Simulation summary

According to r2SCAN, Ac2Sr3N4 (C2/m) has a ΔE_f of -0.90 eV/atom.
At the r2SCAN level, PdCaBa2O6 (Fm-3m) shows a Pd atomic magnetic moment μ(Pd) of 0.51 Bohr magnetons and an O atomic magnetic moment μ(O) of 0.21 Bohr magnetons.